Calculated properties

Q: What does HSE06 hybrid DFT give for an adatom of K on free-standing monolayer 1T-SnS2 (remark: a carrier spreads over the cell; such sites, shapes and spins missed their lab check)?
A: The total magnetic moment (spin only) in charge state 0 is 1 μB, the dNN(K–S), q = 0 is 3.18 Å, the K atom height h relative to the outer atomic plane of the sheet at charge 0 is 2.40 Å and the Bader (QTAIM) charge of the K atom, q = 0 is 0.91 e.

Task: estimate the HSE06 hybrid DFT result for I_P point defect in unsupported 1L black phosphorus (remark: such sites, shapes and spins missed their lab check).
Answer: total magnetic moment (spin only) in charge state 0 0.0 μB, dNN(I–P), q = 0 2.46 Å, Bader (QTAIM) charge of the I atom, q = 0 -0.13 e, total magnetic moment (spin only) in charge state -1 1 μB, dNN(I–P), q = -1 2.75 Å and Bader (QTAIM) charge of the I atom, q = -1 -0.35 e